First-principles data

Task: estimate the DFT (r2SCAN) result for Am<sub>2</sub>O<sub>2</sub>At (space group C2/m, no. 12).
Answer: V<sub>zz</sub> at the At nucleus 17.7 ×10²¹ V/m² and EFG asymmetry (At) 0.61